Calculated properties

formula	symmetry	functional	result
SrCaNi2As2	P-3m1	r²SCAN	free-carrier plasma energy without interband screening 4.28 eV; smallest principal Drude plasma energy ħω_p 0.82 eV; energy of the lowest plasmon mode 2.84 eV; spectral width of the transmission window above the plasmon 0.00 eV; plasmonic figure of merit −ε′/ε″ at 633 nm 0.02; solar absorptance of an opaque sample 49 %
Ca4Zn3Si (calcium zinc silicide)	Pmm2, #25	r²SCAN	free-carrier plasma energy without interband screening 3.27 eV; smallest principal Drude plasma energy ħω_p 1.71 eV; energy of the lowest plasmon mode 10.99 eV; plasmonic figure of merit −ε′/ε″ at 633 nm 0.87; solar absorptance of an opaque sample 39 %; visible light transmission (VLT) through a 10 nm film 46 %